{"compound": "CdMg2Se3", "space_group": "Immm", "method": "PBEsol", "ΔH_f [eV atom⁻¹]": -0.99}
{"compound": "HgZn3S2Te2", "space_group": "R3m", "method": "PBEsol", "ΔH_f [eV atom⁻¹]": -0.43}
{"compound": "Sn2YMg", "space_group": "I4/mmm", "method": "r2SCAN+D3(BJ)+SOC", "ΔH_f [eV atom⁻¹]": -0.49}
{"compound": "CuRhWNb", "space_group": "Pmm2", "method": "PET-OMat-S (machine-learned potential)", "ΔH_f [eV atom⁻¹]": -0.01}
{"compound": "NiNb2", "space_group": "I4/mcm", "method": "MACE-MPA-0 (machine-learned potential)", "ΔH_f [eV atom⁻¹]": -0.18}
{"compound": "Hg4Se3Te", "space_group": "Cm", "method": "TPSS", "remark": "doubtful: it includes the strain energy of another functional's geometry", "ΔH_f [eV atom⁻¹]": -0.15}
{"compound": "In2Sc4CN", "space_group": "P-3m1", "method": "HSE06", "remark": "doubtful: it includes the strain energy of another functional's geometry", "ΔH_f [eV atom⁻¹]": -0.99}
{"compound": "Ta4Co3", "space_group": "P6/mmm", "method": "TPSS", "ΔH_f [eV atom⁻¹]": -0.18}
{"compound": "AgTi2B2", "space_group": "Cmmm", "method": "TM", "remark": "doubtful: it includes the strain energy of another functional's geometry", "ΔH_f [eV atom⁻¹]": -0.63}
{"compound": "GaNbSc2C", "space_group": "P4/mmm", "method": "RPA@r2SCAN", "ΔH_f [eV atom⁻¹]": -0.56}
{"compound": "MgZn2WP4", "space_group": "I-42m", "method": "HSE06", "remark": "doubtful: it includes the strain energy of another functional's geometry", "ΔH_f [eV atom⁻¹]": -0.12}
{"compound": "LaMo2Si2C", "space_group": "P4/mmm", "method": "r2SCAN+SOC", "ΔH_f [eV atom⁻¹]": -0.53}